* SrCu2Ge2 (space group I4/mmm), (103) surface, slab: large: the study of adsorption in BEEF-vdW (on RPBE's structures) BEEF-vdW ensemble standard deviation of the H2O adsorption energy 0.17 eV, BEEF-vdW ensemble standard deviation of the NH3 adsorption energy 0.17 eV, BEEF-vdW ensemble uncertainty in the adsorption energy difference between H2O and NH3 0.01 eV